cubic Laves phase CaRh2 | r2SCAN | intraband plasma frequency 4.75 eV | root-mean-square Fermi velocity 3.61 ×10⁵ m/s | resistivity–mean free path product (ρλ) 9.30 ×10⁻¹⁶ Ω m²
Pd9AuTe2 (P4/mmm) | r2SCAN | intraband plasma frequency 2.55 eV | root-mean-square Fermi velocity 2.50 ×10⁵ m/s | resistivity–mean free path product (ρλ) 22.4 ×10⁻¹⁶ Ω m² | lowest plasma frequency ωp 1.95 eV | Drude plasma energy (maximum over directions) 2.80 eV | product of bulk resistivity and mean free path (ρ0λ) along the optimal axis 18.8 ×10⁻¹⁶ Ω m²
La2Ir4InSb3 (lanthanum iridium indium antimonide) (P-4m2) | r2SCAN | intraband plasma frequency 3.39 eV | root-mean-square Fermi velocity 3.91 ×10⁵ m/s | resistivity–mean free path product (ρλ) 18.4 ×10⁻¹⁶ Ω m² | lowest plasma frequency ωp 2.68 eV | Drude plasma energy (maximum over directions) 3.70 eV | product of bulk resistivity and mean free path (ρ0λ) along the optimal axis 15.6 ×10⁻¹⁶ Ω m²
Y2AgC (yttrium silver carbide) (R-3m) | r2SCAN | intraband plasma frequency 3.64 eV | root-mean-square Fermi velocity 4.85 ×10⁵ m/s | resistivity–mean free path product (ρλ) 19.2 ×10⁻¹⁶ Ω m² | lowest plasma frequency ωp 2.84 eV | Drude plasma energy (maximum over directions) 3.99 eV | product of bulk resistivity and mean free path (ρ0λ) along the optimal axis 16.7 ×10⁻¹⁶ Ω m²